Task: estimate the r2SCAN result for Ag$_{\mathrm{Al}}$ in NiAl (Pm$\bar{3}$m) (remark: not checked against measurements).
Answer: defect formation energy of dissolved Ag, chemical potentials fixed by bulk Ag and bulk Al 1.95 eV

Task: estimate the HSE06 on r2SCAN geometries result for an extra Sb atom in fluorosilicate glass (SiOF) with 7% F (charge state +3, E$_{F}$ at midgap, averaged over the lowest-energy site of each cell) (remark: not checked against measurements; the glass is a bond-switching model).
Answer: solution energy with a gas-phase Sb atom as reference 4.77 eV

Task: estimate the r2SCAN+rVV10 result for one HF molecule in densified amorphous SiO2 (at one cell's lowest site, centred 2.6 Å from the nearest atom of the undisturbed glass, closest contact H to O 1.85 Å) (remark: not checked against measurements; the glass is a bond-switching model).
Answer: incorporation energy relative to the isolated gas species (negative if bound) -0.48 eV and zero-point energy (ZPE) contribution to the energy of solution 0.07 eV

Task: estimate the RPBE on r2SCAN geometries result for Mn$_{\mathrm{N}}$ in ZrN (Fm$\bar{3}$m) (rich limits from the elemental reference phases or the onset of spontaneous vacancy formation, neglecting secondary compound phases) (remark: not checked against measurements).
Answer: solution energy of Mn under Zr-rich conditions, relative to bulk Mn 3.89 eV and solution energy of Mn under N-rich conditions, relative to bulk Mn 5.86 eV

Task: estimate the PBEsol on r2SCAN geometries result for Na$_{\mathrm{Ti}}$ in TiN (Fm$\bar{3}$m) (rich limits from the elemental reference phases or the onset of spontaneous vacancy formation, neglecting secondary compound phases) (remark: not checked against measurements).
Answer: solution energy of Na under Ti-rich conditions, relative to bulk Na 2.36 eV and solution energy of Na under N-rich conditions, relative to bulk Na -0.18 eV

Task: estimate the RPBE on r2SCAN geometries result for tin interstitial in amorphous Ta$_{36}$Si$_{14}$N$_{50}$ (inserted into the largest voids, then relaxed, average over sites) (remark: not checked against measurements; a learned potential made the glass; the glass settled further at some sites).
Answer: solution energy referenced to bulk Sn 1.96 eV

Q: What does optB86b-vdW on r2SCAN geometries give for Ag$_{\mathrm{C}}$ in Ta$_{2}$C (P$\bar{3}$m1) (rich limits from the elemental reference phases or the onset of spontaneous vacancy formation, neglecting secondary compound phases) (remark: not checked against measurements)?
A: The solution energy of Ag under Ta-rich conditions, relative to bulk Ag is 6.72 eV and the solution energy of Ag under C-rich conditions, relative to bulk Ag is 8.71 eV.

Task: estimate the r2SCAN result for Ti$_{\mathrm{W}}$ in W$_{2}$C (P$\bar{3}$1m) (rich limits from the elemental reference phases or the onset of spontaneous vacancy formation, neglecting secondary compound phases) (remark: not checked against measurements).
Answer: solution energy of Ti under W-rich conditions, relative to bulk Ti -2.04 eV and solution energy of Ti under C-rich conditions, relative to bulk Ti -2.09 eV

Task: estimate the RPBE on r2SCAN geometries result for molybdenum interstitial in amorphous W$_{39}$Si$_{23}$N$_{38}$ (inserted into the largest voids, then relaxed, average over sites) (remark: not checked against measurements; a learned potential made the glass; the glass settled further at some sites).
Answer: solution energy referenced to bulk Mo 0.21 eV

Task: estimate the optB86b-vdW on r2SCAN geometries result for Ru$_{\mathrm{N}}$ in TaN (P$\bar{6}$m2) (rich limits from the elemental reference phases or the onset of spontaneous vacancy formation, neglecting secondary compound phases) (remark: not checked against measurements; may not be converged with the cell's size).
Answer: solution energy of Ru under Ta-rich conditions, relative to bulk Ru 8.20 eV and solution energy of Ru under N-rich conditions, relative to bulk Ru 10.87 eV

Task: estimate the r2SCAN result for Au$_{\mathrm{Ta}}$ in TaC (Fm$\bar{3}$m) (rich limits from the elemental reference phases or the onset of spontaneous vacancy formation, neglecting secondary compound phases) (remark: not checked against measurements).
Answer: solution energy of Au under Ta-rich conditions, relative to bulk Au 6.03 eV and solution energy of Au under C-rich conditions, relative to bulk Au 5.40 eV

Q: What does PBEsol on r2SCAN geometries give for zinc interstitial in amorphous CaMgSi$_{2}$O$_{6}$ (charge state +2, E$_{F}$ at midgap, averaged over the lowest-energy site of each cell) (remark: not checked against measurements; a learned potential made the glass)?
A: The solution energy referenced to bulk Zn is 0.23 eV and the solution energy with a gas-phase Zn atom as reference is -1.35 eV.

Q: What does HSE06 on r2SCAN geometries give for tin interstitial in amorphous Al$_{2}$O$_{3}$ (defect charge 0, energetically preferred site of each cell, arithmetic mean over cells) (remark: not checked against measurements; a learned potential made the glass)?
A: The solution energy with a gas-phase Sn atom as reference is 0.23 eV.

Q: What does r2SCAN+rVV10 on r2SCAN geometries give for an extra La atom in amorphous silicon oxycarbide with 9% C and no H (charge +3, Fermi level at mid-gap, mean over cells' lowest sites) (remark: not checked against measurements; the glass is a bond-switching model)?
A: The solution energy referenced to bulk La is -0.52 eV and the solution energy with a gas-phase La atom as reference is -4.74 eV.

Task: estimate the PBE0-D3(BJ) on r2SCAN+rVV10 geometries result for one Kr atom in a-BN with sp² hybridization (site of lowest insertion energy in one supercell, nearest atom of the unperturbed glass 3.07 Å from its center, tightest contact Kr–B 3.14 Å) (remark: not checked against measurements; the glass is a bond-switching model).
Answer: incorporation energy relative to the isolated gas species (negative if bound) -0.20 eV

Q: What does HSE06 on r2SCAN geometries give for cobalt interstitial in amorphous GeSe$_{2}$ (charge state +1, E$_{F}$ at midgap, averaged over the lowest-energy site of each cell) (remark: not checked against measurements; a learned potential made the glass; the guest binds to a flaw of the glass in some cells; the glass settled further in some cells)?
A: The solution energy with a gas-phase Co atom as reference is -3.41 eV.

Q: What does RPBE on r2SCAN geometries give for Zn$_{\mathrm{Si}}$ in NiSi (Pnma) (remark: not checked against measurements)?
A: The defect formation energy of dissolved Zn, chemical potentials fixed by bulk Zn and bulk Si is 0.47 eV.

Task: estimate the PBEsol on r2SCAN geometries result for Ni$_{\mathrm{N}}$ in WN (Pm$\bar{3}$m) (rich limits from the elemental reference phases or the onset of spontaneous vacancy formation, neglecting secondary compound phases) (remark: not checked against measurements).
Answer: solution energy of Ni under W-rich conditions, relative to bulk Ni 1.87 eV and solution energy of Ni under N-rich conditions, relative to bulk Ni 2.96 eV

Task: estimate the rev-vdW-DF2 on r2SCAN+rVV10 geometries result for one H2 molecule in a-C:H with 36 at.% H (modeled as C$_{96}$H$_{54}$) (guest in the most stable position of one cell, its centre 2.39 Å from the nearest atom of the empty glass, nearest guest–host pair H–H at 2.29 Å) (remark: not checked against measurements; the glass is a bond-switching model).
Answer: incorporation energy relative to the isolated gas species (negative if bound) -0.02 eV

Q: What does HSE06 on r2SCAN geometries give for an interstitial Ca solute atom in hydrogen-containing amorphous silicon nitride (SiN:H, 20% H) (defect charge 0, energetically preferred site of each cell, arithmetic mean over cells) (remark: not checked against measurements; the glass is a bond-switching model; the guest binds to a flaw of the glass in some cells)?
A: The solution energy with a gas-phase Ca atom as reference is -3.78 eV.

Task: estimate the r2SCAN+rVV10 on r2SCAN geometries result for an extra Cu atom in fluorosilicate glass (SiOF) with 7% F (defect charge 0, energetically preferred site of each cell, arithmetic mean over cells) (remark: not checked against measurements; the glass is a bond-switching model).
Answer: solution energy referenced to bulk Cu 3.57 eV and solution energy with a gas-phase Cu atom as reference -0.56 eV

Task: estimate the RPBE on r2SCAN geometries result for W$_{\mathrm{i}}$ in TiC (Fm$\bar{3}$m) (remark: not checked against measurements; a lower, disordered structure isn't counted; it pushes an atom of Ti off its site).
Answer: solution energy of W relative to bulk W 8.53 eV

Q: What does PBEsol on r2SCAN geometries give for interstitial Zn in amorphous BN with sp²-hybridized bonding (charge state +2, E$_{F}$ at midgap, averaged over the lowest-energy site of each cell) (remark: not checked against measurements; the glass is a bond-switching model; the glass settled further in some cells)?
A: The solution energy referenced to bulk Zn is 1.47 eV and the solution energy with a gas-phase Zn atom as reference is -0.11 eV.

Q: What does r2SCAN give for an extra Re atom in amorphous Ta36Si14N50 (relaxed from the largest voids, mean over sites) (remark: not checked against measurements; a learned potential made the glass; the glass settled further at some sites)?
A: The solution energy referenced to bulk Re is 0.95 eV.

Q: What does r2SCAN+rVV10 give for one CO2 molecule in organosilicate glass (SiCOH) with one methyl group to three Si (modelled as Si30C10O55H30) (at one cell's lowest site, centred 3 Å from the nearest atom of the undisturbed glass, closest contact O to H 2.72 Å) (remark: not checked against measurements; the glass is a bond-switching model)?
A: The incorporation energy relative to the isolated gas species (negative if bound) is -0.41 eV and the zero-point energy (ZPE) contribution to the energy of solution is 0.02 eV.

Task: estimate the r2SCAN+rVV10 on r2SCAN geometries result for ruthenium interstitial in amorphous GeSe$_{2}$ (charge state +3, E$_{F}$ at midgap, averaged over the lowest-energy site of each cell) (remark: not checked against measurements; a learned potential made the glass; the guest binds to a flaw of the glass in some cells; charge or spin leaves the guest in some cells).
Answer: solution energy referenced to bulk Ru 2.24 eV and solution energy with a gas-phase Ru atom as reference -4.43 eV

Task: estimate the DD-PBE0 on r2SCAN geometries result for an interstitial Sn solute atom in hydrogen-containing amorphous silicon nitride (SiN:H, 20% H) (charge state +2, E$_{F}$ at midgap, averaged over the lowest-energy site of each cell) (remark: not checked against measurements; the glass is a bond-switching model; the guest binds to a flaw of the glass in some cells).
Answer: solution energy with a gas-phase Sn atom as reference -0.49 eV

Q: What does r2SCAN give for copper interstitial in amorphous Y$_{2}$Si$_{2}$O$_{7}$ (charge state +1, E$_{F}$ at midgap, averaged over the lowest-energy site of each cell) (remark: not checked against measurements; a learned potential made the glass; the glass settled further in some cells)?
A: The solution energy referenced to bulk Cu is 1.29 eV and the solution energy with a gas-phase Cu atom as reference is -2.61 eV.

Q: What does rev-vdW-DF2 on r2SCAN+rVV10 geometries give for one CO molecule in borophosphosilicate glass with three B and two P to 14 Si (modelled as Si28B6P4O75) (at one cell's lowest site, centred 2.86 Å from the nearest atom of the undisturbed glass, closest contact C to O 2.87 Å) (remark: not checked against measurements; the glass is a bond-switching model)?
A: The incorporation energy relative to the isolated gas species (negative if bound) is -0.22 eV.

Task: estimate the r2SCAN+rVV10 on rescaled r2SCAN geometries result for the V_Os–Cl complex in OsAl (Pm$\bar{3}$m) (Cl neighboring 8 Al and 5 Os, vacancy creation included, reference states: Cl$_{2}$(g) for added Cl, elemental osmium for removed Os) (remark: not checked against measurements).
Answer: solution energy E$_{sol}$ excluding zero-point energy 2.89 eV and ZPE-corrected solution energy (ZPE from r2SCAN) 2.90 eV

Q: What does PBEsol on r2SCAN geometries give for an extra K atom in amorphous ZrSiO4 (charge +1, Fermi level at mid-gap, mean over cells' lowest sites) (remark: not checked against measurements; a learned potential made the glass)?
A: The solution energy referenced to bulk K is -2.95 eV and the solution energy with a gas-phase K atom as reference is -3.88 eV.

Q: What does r2SCAN+rVV10 on r2SCAN geometries give for amorphous SiOCN with 11% H and one added Al atom (charge state +2, E$_{F}$ at midgap, averaged over the lowest-energy site of each cell) (remark: not checked against measurements; the glass is a bond-switching model; charge or spin leaves the guest in some cells)?
A: The solution energy referenced to bulk Al is 2.65 eV and the solution energy with a gas-phase Al atom as reference is -1.09 eV.